Within vdW-DF3-opt1, PbSi4C (space group Imm2) is found to have a DOS within ~0.2 eV of E_F of 0.283 states/eV per atom.